O vacancy near the amorphous SiO2/amorphous InGaZnO4 interface (model 2), 5.2 Å into the amorphous InGaZnO4 from interface 1, at a site bonded to 1 Ga + 1 In + 2 Zn by HSE (remark: one site in one model; the glass itself may hold the carrier; a nearby site is lower; a lower state of another sort isn't counted; not converged with the cell's size; a lower structure may be missing; this method missed its lab check) → +2/0 trap level above the valence band edge of amorphous InGaZnO4 2.57 eV, E_CBM(a-InGaZnO4) − ε(+2/0) 0.06 eV, +2/0 trap level above the valence band edge of amorphous SiO2 4.02 eV, E_CBM(a-SiO2) − ε(+2/0) 3.46 eV